Within DFT-PBE, scheelite-type CaMoO4 (I41/a) is found to have an electronic permittivity of 3.87.
Within DFT-PBE, orthorhombic Mn2BiO5 (Pbam) is found to have an electronic permittivity of 9.83.
monoclinic calcium metavanadate (C2/m) was studied in DFT-PBE (remark: it relaxed far from the starting structure), where its electronic permittivity equals 3.74.
hexagonal perovskite Ta4Ba5O15 was studied in r2SCAN+D3, where its electronic permittivity equals 4.41.
Within DFT-PBEsol, perovskite gadolinium scandate is found to have an electronic permittivity of 5.06.